Compound & Case & Theory & Remark & Activation energy for migration under -2% biaxial strain in the (001) plane [eV] \\
\hline
theta-Al₂O₃ & interstitial Ta diffusion, path: the lowest for long-range travel along one line, charge +2 & DFT (r2SCAN) & a rival form or path lies close; the supercell may bias an open shell's anisotropy; it may have changed its form; not checked against measurements & 1.801 \\